{"formula": "Rh(111) with an adatom", "case": "added Rh atom (originally bonded to 3 Rh) carrying 2 Cl and 2 CO, 1.55 nm² cell", "xc": "r2SCAN+rVV10", "remark": "its electronic state is in doubt; r2SCAN+rVV10's magnetism here may be an artefact", "atomic charge of Rh from Bader analysis [e]": 0.44, "summed ligand Bader charge [e]": -1.44, "displacement of the Rh atom toward the vacuum [Å]": 0.18, "shortest Rh–surface bond length [Å]": 2.48, "Nb(Rh–surface), remaining": 3}